DFT results

| Formula | Symmetry | System | Method | Remark | Result |
|---|---|---|---|---|---|
| Cd3HgS2Se2 | R3m | (11-20) surface, 6.3 Å film | HSE12 | - | calculated smallest direct gap 2.516 eV |
| ZrTa2Ir2Ga2 (10-11) surface | R-3m | 11.1 Å slab | hybrid DFT (HSE06) | - | calculated band gap 0.00 eV |
| KCdAs (100) surface | P4/nmm | 9.0 Å slab | TASK | - | ionization energy 2.93 eV |
| Cu3GaAl2Se6 | C2 | - | DFT (r2SCAN) | - | lattice constant a 7.920 Å; lattice constant b 11.06 Å; lattice constant c 12.52 Å; β of the conventional cell 108.4 ° |
| WPd8 (100) surface | I4/mmm | 8.2 Å slab | DFT (r2SCAN) | - | mean distance to the nearest neighbour 2.670 Å; distance between the film's outermost nuclei 6.820 Å; shortest distance between two atoms 2.637 Å |
| MgSnO2 | Ama2 | (100) surface, 14.5 Å film | DFT (PBEsol) | - | ionization energy 4.48 eV |
| HgGa4As4S | Cm | Va_Ga[0] center (site 3 of 4), 30-atom supercell, referenced to the pure elements | hybrid DFT (HSE06) | doubtful: it includes the strain energy of another functional's geometry | defect formation energy 4.41 eV |
| FePdNi4 (100) surface | C2/m | 11.3 Å slab | HSEsol | - | density of states within about 0.2 eV of the Fermi level 0.295 states/eV per atom; spin polarisation near the Fermi level -21.99 %; largest spin moment on one atom 3.491 μB |
| triiron aluminide (100) surface | I4/mmm | 6.0 Å slab | HISS | doubtful: it includes the strain energy of another functional's geometry | surface energy 1.64 J/m2 |
| Ti4Co7Ge6 | Im-3m | Al substituting for Ge, 1 in 12 | DFT (r2SCAN) | - | lattice constant a 7.590 Å; mean distance from the doped site to its 5 nearest neighbours 2.410 Å; change in volume per atom -0.010 % |
| Ga3PAs2 | - | (010)-oriented film, thickness ≈ 10 Å, indexed as {10-10} in the underlying hexagonal cell | HSEsol | - | calculated smallest direct gap 1.785 eV |
| BaRhGe3 | I4mm | - | hybrid DFT (HSE06) | - | density of states within about 0.2 eV of the Fermi level 0.316 states/eV per atom |
| cesium calcium bromide | Cmcm | Rb_Cs center, on 1 of 6 sublattice sites | vdW-DF3-opt2 | - | calculated widest gap near the Fermi level 4.246 eV; calculated gap between filled and empty levels 4.246 eV |
| AuSn (010) surface | Pnma | 10.7 Å slab | DFT (r2SCAN) | - | surface energy 0.62 J/m2 |
| V2IrCoSi2 | Pm | Va_V[0] center (site 4 of 8), 48-atom supercell, referenced to the pure elements | N12 | doubtful: it includes the strain energy of another functional's geometry | defect formation energy 3.14 eV |
| HfCuGe2 | P4/nmm | - | DFT (LDA) | doubtful: it includes the strain energy of another functional's geometry | energy of formation -0.48 eV/atom |
| Rh2CoAl (11-20) surface | P3m1 | 8.0 Å slab | DFT (r2SCAN) | - | mean distance to the nearest neighbour 2.446 Å; distance between the film's outermost nuclei 7.094 Å; shortest distance between two atoms 2.377 Å |
| Ba2Pt8As | Cm | - | hybrid DFT (HSE06) | - | density of states within about 0.4 eV of the Fermi level 0.369 states/eV per atom |
| rutile molybdenum dioxide | - | - | SCAN+rVV10 | - | density of states within about 0.4 eV of the Fermi level 0.236 states/eV per atom; spin polarisation near the Fermi level 98.74 %; largest spin moment on one atom 1.855 μB |
| La3Ru2Sn7 | P2/m | Pb_Sn center (site 3 of 4), on 1 of 14 sublattice sites | DFT (PBEsol) | - | substitution energy 0.65 eV |
| Sc5Fe (110) surface | C2/m | 12.2 Å slab | DFT (PBEsol) | - | calculated band gap 0.00 eV |
| RuSnSe | P21/c | (100) surface, 11.8 Å film | r2SCAN+SOC | doubtful: it includes the strain energy of another functional's geometry | surface energy 0.81 J/m2 |
| Ag2Cu3F8 (110) surface | C2/m | 15.3 Å slab | hybrid DFT (HSE06) | doubtful: the cells may differ in a second way, such as a distortion that only some of them made, so their differences needn't come from the stated change | ionization energy 7.86 eV |
| MgSnZn2O4 | Cm | - | HSE12 | - | calculated smallest direct gap 2.917 eV |